DFT results

| Crystal | Case | Method | Remark | Lowest segregation energy, referenced to a substitutional site in bulk Rh (negative values favour segregation) [eV] |
|---|---|---|---|---|
| P at the Rh Σ3 (112)[1-10] symmetric tilt GB (fcc) | Γ = 1/0.71 atoms/nm² | RPBE | the same calculation in r2SCAN missed its lab check | -1.40 |
| Ti segregant at the N-terminated Rh(111)/TiN(111) coincidence interface | one solute per 1.00 nm² of interface, lattice-matched at 16:13 surface cells with a 13.9° twist, mismatch strain of -0.4% and -0.4% taken up by TiN | RPBE | not checked against measurements; an idealized interface, with no sites tried inside the TiN | -1.20 |
| Si at the coincidence interface of Rh(111) with β-Si3N4(0001) | one solute atom per 1.56 nm², matched at 25:3 surface cells, rotated by 30°, Si3N4 strained by 2% and 2% | r2SCAN meta-GGA | not checked against measurements; an idealized interface, with no sites tried inside the Si3N4 | -0.87 |